Compound	Space group	System	Method	Remark	Result	measured
trigonal NbTi2SSe5	P3m1, trigonal	+3% (0001) biaxial strain	MS-PBEl	-	calculated VBM–CBM gap 0.00 eV	-
orthorhombic NiSi2P3	Imm2, orthorhombic	under uniaxial strain of +3% in the [001] direction	LAK	-	calculated VBM–CBM gap 0.00 eV	-
KTlCa2Br6	R3	on the lattice of KTlPb2Br6	HSE06	-	mean nearest-neighbor separation 3.057 angstrom; mean Ca-site bond distance (CN = 6) 2.981 angstrom	-
LaPd	P63/mmc	-	GGA-PBEsol	-	average volume per atom 25.8 Å3/atom	-
monoclinic PbCdSn4S6	P2/m, monoclinic	-	MACE-MPA-0 (machine-learned potential)	-	average volume per atom 24.7 Å3/atom	-
monoclinic CoNiSi2	P2_1, monoclinic	+1.2% (010) biaxial strain	r²SCAN	doubtful: the average over energy may be far from the value at the Fermi level itself, and can even change the other way	density of states within about 0.2 eV of the Fermi energy 0.387 states/eV per atom	-
trigonal Cs2RuF6	P-3m1, trigonal	-	r²SCAN	doubtful: the run may have ended in a false, metastable or unconverged electronic or spin state	min. optical phonon freq. at Γ (imag. as negative) -972.3 1/cm	-
SrPdNiZn5	Imm2	-	GGA-PBEsol	-	average volume per atom 17.3 Å3/atom	-
CuS2C2O6H6	P-1	-	rev-vdW-DF2	doubtful	direction-averaged hole mass mh (harmonic mean) 2.657 m₀	-
tetragonal Pb2ZnSeTe2	I4/mmm, tetragonal	-	HISS	-	calculated VBM–CBM gap 0.61 eV	-
orthorhombic K2HfHF5	Amm2, orthorhombic	-	r²SCAN	-	average volume per atom 13.2 Å3/atom	-
trigonal Cd5HgS5Te	P3m1, trigonal	-	MACE-MPA-0 (machine-learned potential)	-	min. optical phonon freq. at Γ (imag. as negative) 19.32 1/cm	-
rhombohedral Hg2CrAl3O8	R-3m, rhombohedral	-	PET-OMat-S (machine-learned potential)	-	B0 156 GPa	-
orthorhombic MgCdSi2As4	Aem2, orthorhombic	-	TASK	doubtful: the gap is so narrow that the bands may be inverted	average electron effective mass 0.17 m₀	-
rhombohedral ZnB2SiO6	R-3, rhombohedral	in the NiB2SiO6 lattice	r²SCAN	-	calculated VBM–CBM gap 6.32 eV	-
trigonal GeGa4STe6	P-3m1, trigonal	-	rev-vdW-DF2	-	heat of formation -0.18 eV/atom	-
Ag4Ga	I-42m	-	BEEF-vdW	-	heat of formation 0.11 eV/atom	-
ZrHfO4	Pmmm	-	GGA-PBEsol	-	average electron effective mass 0.75 m₀	-
Ag3AlF8	C222	-2% uniaxial strain along [100]	r²SCAN	-	average volume per atom 15.3 Å3/atom	-
tetragonal CoCuAuNi2	P4mm, tetragonal	-0.8% (001) biaxial strain	HSE06	doubtful: the cell isn't fully relaxed	calculated VBM–CBM gap 0.00 eV	-
trigonal selenium	-	+4.5% strain along the [11-20] axis, no transverse cell relaxation	vdW-DF2	without LO-TO splitting	highest-frequency Γ mode without LO–TO splitting 193 1/cm	unstrained Se (trigonal, P3121): highest zone-centre phonon 237 cm⁻¹ (A1 mode, Raman scattering)
tetragonal TiRhAgAl	I-4m2, tetragonal	-	HSE12s	-	density of states within about 0.2 eV of the Fermi energy 0.669 states/eV per atom; Fermi-surface average of vF 3.217 10⁵ m/s	-
hexagonal BaRh3Pb2	P6/mmm, hexagonal	-	GGA-PBEsol	-	elastic constant C33 236.3 GPa; elastic constant C44 59.63 GPa; Hill-averaged Poisson ratio 0.281; longitudinal sound speed in the polycrystalline material 4.044 km/s; shear sound speed (polycrystalline) 2.233 km/s; Debye temperature from elastic constants 265.8 K	-
MnNi10	C2/m	+1.2% uniaxial strain along [010]	GGA-PBEsol	-	maximum first-shell bond length around manganese 2.480 angstrom; mean strain normal to the load axis -0.425 %	-
orthorhombic Cd4ZnS4Te	Imm2, orthorhombic	-	PET-OMAD-S (machine-learned potential)	without LO-TO splitting	highest-frequency Γ mode without LO–TO splitting 283 1/cm	-
monoclinic Ti5Pt3Ni2Ge5	C2, monoclinic	external pressure of 10 GPa	SOGGA	-	average volume per atom 15.3 Å3/atom	-
hexagonal VTe2 (vanadium ditelluride)	P6_3mc, hexagonal	+1.5% (0001) biaxial strain	rev-vdW-DF2	-	lattice parameter a 3.637 angstrom; lattice parameter c 13.29 angstrom; crystallographic density Dx 6.681 g/cm^3; mean nearest-neighbor separation 2.702 angstrom; shortest bond length from Te to its first coordination sphere 2.701 angstrom; maximum first-shell bond length around tellurium 2.706 angstrom	-
CeAs5	P21/m	at 4.5 GPa	GGA-PBEsol	-	maximum first-shell bond length around cerium 3.179 angstrom; volumetric change -6.222 %	-
monoclinic NbW2S5Te	Cm, monoclinic	-1.5% (010) biaxial strain	rev-vdW-DF2	-	density of states within about 0.2 eV of the Fermi energy 0.397 states/eV per atom; E_strain 3.853 meV per atom; ⟨σ∥⟩ (tension positive) -1.983 GPa	-
tetragonal HfTiZr4Si4	P4/m, tetragonal	-	GGA-PBEsol	without LO-TO splitting	highest-frequency Γ mode without LO–TO splitting 421 1/cm	-
pyrochlore indium disilicate	-	+2% (001) biaxial strain	GAM	-	calculated minimum direct band gap 2.125 eV	-
SrSnO3	Imma	-	r²SCAN	-	optical transition energy (median) 9.490 eV	-